Simulation summary

| Compound | Space group | Method | Result |
|---|---|---|---|
| NiMn2SbO6 | P1 | r²SCAN+U | ρ_calc 5.87 g/cm³; decomposition energy (negative if stable) 39 meV/atom |
| K2PtH4 | I4/mmm, tetragonal | HSE06 | calculated minimum vertical gap between the valence and conduction bands 3.76 eV |
| Ca6MgHg2 | Immm, orthorhombic | r2SCAN | ρ_calc 3.61 g/cm³; atomisation energy per atom 1.98 eV atom⁻¹ |
| La2ZrO5 | P2_1/m, monoclinic | PBE | atomic volume 16.6 Å³ per atom |